Calculated properties

According to LDA, the (101) surface of U2BiN2 [I4/mmm] (3.7 Å film) (remark: doubtful: it includes the strain energy of another functional's geometry) has a surface energy γ of 1.48 J/m^2.
According to r²SCAN, Cu substituting for Hf in cotunnite HfO2 [Pnma] (1 in 16) (remark: doubtful) has a net μ_spin per cell of 1 μB and a maximum site-projected spin moment of 0.923 μB.
At the PBEsol level, a (110) slab of MgPd2Cu (approx. thickness 11 Å, Mn instead of the outermost Cu) shows a workfunction of 4.38 eV.
According to revPBE0, CsK2Br3 [#71] has a computed largest gap near EF of 6.367 eV and a computed electronic gap between occupied and empty levels of 6.367 eV.
At the PET-MAD-S 1.6 (machine-learned potential) level, a neutral Ag vacancy (8-fold site) in Ca2Ag3Ga4Al [P-4m2] (30-atom cell, from the pure elements) shows a formation enthalpy of 1.23 eV.
According to mBEEF, YLuS3(110) [#63] (7.1 Å thick) (remark: doubtful: it includes the strain energy of another functional's geometry) has a surface energy γ of 0.89 J/m^2.
According to r²SCAN, BaPbCu4O4 [#119] (remark: doubtful: the cell and its end members may not have kept one structure) has an enthalpy of mixing ΔH_mix from the I41/amd end members BaCu2O2 and PbCu2O2 of -5.328 meV atom⁻¹.
According to optB88-vdW, a neutral Zr-on-Sn antisite defect in HfZrSn2S8 [#12] (24-atom simulation cell, with respect to the elemental phases) has a formation enthalpy of -4.10 eV.